First-principles data

| Compound | Symmetry | System | Functional | Remark | Result |
|---|---|---|---|---|---|
| RhGa4 | P-421c | (001) surface, 13.0 Å film | HSE12 | - | electronic density of states near the Fermi level (within about 0.2 eV) 0.205 states/eV per atom |
| CSi6 | R3m, No. 160 | neutral missing Si atom (site 10 of 12), supercell of 42 atoms | GGA-PBEsol | - | electronic density of states near the Fermi level (within about 0.4 eV) 0.206 states/eV per atom |
| W3B2 | P4/mbm | neutral W vacancy (4-fold site), 30-atom cell, W-rich | r2SCAN+SOC | - | defect formation energy 0.88 eV |
| (100) N7Sc5Y2 surface | C2/m, No. 12 | film thickness 10.2 Å | HSE | - | E_surf 1.40 J/m² |
| Pb3STe3Zn | Amm2, No. 38 | - | GGA-PBEsol | doubtful | mean clamped-ion dielectric constant 17.91; zero-frequency electronic refractive index (directional average) 4.232 |
| Au4Ga3La | P4/mmm, No. 123 | neutral antisite Au on the Ga sublattice (8-fold site), 32-atom cell, chemical potentials of the pure elements | GGA-PBEsol | - | defect formation energy 0.93 eV |
| GaMg4Sn5 | P4/mmm, No. 123 | - | HSE | doubtful: it includes the strain energy of another functional's geometry | ΔHf -0.04 eV per atom |
| AlAs4BGa2 | R3m, No. 160 | neutral missing B atom, supercell of 72 atoms | HSE | - | theoretical maximum gap around the Fermi energy 0.596 eV; theoretical gap between the highest occupied and lowest unoccupied levels 0.000 eV |
| (100) CaInMg surface | Pnma, No. 62 | film thickness 7.7 Å | AM05 | - | theoretical energy band gap 0.00 eV |
| RhPCl2 | - | Si substituting for P in a sheet, 1 in 9 | GGA-PBEsol | doubtful | E_vac − EF 6.55 eV |
| GaBiTe2 | R-3m | - | PET-MAD-S 1.6 (machine-learned potential) | - | volume per atom 30.9 A^3/atom |
| PdTiZr | I4mm, No. 107 | - | WC | - | electronic density of states near the Fermi level (within about 0.4 eV) 0.817 states/eV per atom |
| Ni2Si6Zr | Immm, No. 71 | - | SevenNet-l3i5 (machine-learned potential) | doubtful: it relaxed to a cell whose proportions differ from the given one's by over 8% | volume per atom 14.7 A^3/atom |
| Cu3RuS4 | I-42m, No. 121 | - | OFR2 | - | electronic density of states near the Fermi level (within about 0.4 eV) 0.472 states/eV per atom |
| LiRbSe | P4/nmm, No. 129 | neutral antisite Li on the Se sublattice, 24-atom cell, chemical potentials of the pure elements | r²SCAN | doubtful: it includes the strain energy of another functional's geometry | defect formation energy 6.28 eV |
| ST12 Ge | - | substitutional Nb dopant (site 2 of 2), 1 out of 24 | r²SCAN | doubtful: it includes the strain energy of another functional's geometry | energy of substitution 2.71 eV |
| NbTi | - | (110) slab, thickness t ≈ 14 Å | DFT-LDA | - | electronic density of states near the Fermi level (within about 0.2 eV) 1.702 states/eV per atom |
| OSeZn2 | I-42d, No. 122 | Se-site As, 1 out of 8 | sX-LDA | - | theoretical gap between the highest occupied and lowest unoccupied levels 0.465 eV; total spin moment ms of the cell 1 μ_B; maximum site-projected spin moment 0.338 μ_B |
| AlKO6Ti2 | C2/c, No. 15 | - | r²SCAN | - | hole conductivity effective mass (directional harmonic mean) 2.307 m_0 |
| Mg2RhZr | C2/m, No. 12 | neutral antisite Rh on the Mg sublattice (12-fold site), 32-atom cell, chemical potentials of the pure elements | HSE | doubtful: it includes the strain energy of another functional's geometry | defect formation energy -0.65 eV |
| CrN4NbTi2 | P2/m, No. 10 | - | SevenNet-0 (machine-learned potential) | - | volume per atom 9.8 A^3/atom |
| (100) Fe2NiPd surface | I4/mmm, No. 139 | film thickness 5.4 Å | rMS-RPBEl | - | electronic density of states near the Fermi level (within about 0.2 eV) 0.925 states/eV per atom; spin polarization around the Fermi energy -65.56 %; maximum site-projected spin moment 3.166 μ_B |
| (100) Ga3In2Sb5 surface | I-4m2, No. 119 | film thickness 6.7 Å | HSE | - | E_surf 0.50 J/m² |
| Hf4Pd | I4/mmm, No. 139 | - | r²SCAN | - | ΔHf -0.28 eV per atom |